- Ru(OH)* + H* → Ru* + H₂O* on Ru(0001): RPBE//rev-vdW-DF2 (remark: the saddle is only one stage's, and another may be higher; DFT didn't follow the whole path) barrier height from the separately adsorbed reactants 1.52 eV
- the reaction Mo((CH3)3CN)2Cl2* + SiH3* → Mo((CH3)3CN)2Cl* + SiH3Cl* on Mo(110): optB88-vdW//rev-vdW-DF2 (remark: the same calculation in rev-vdW-DF2 missed its lab check; only an estimate, as no saddle converged; the top lies below the separated reactants or products) barrier height from the separately adsorbed reactants 0.89 eV